Calculated properties

PBEsol run on Si: silicon with 3 Si added, structure d2a00b finished: energy from the start = -0.55 eV